DFT results

Q: What does PET-OMat-S (machine-learned potential) give for GaZnAu4Sc2 in R-3m, no. 166 (remark: without LO-TO splitting)?
A: The maximum zone-center phonon frequency (no LO-TO splitting) is 211 cm-1.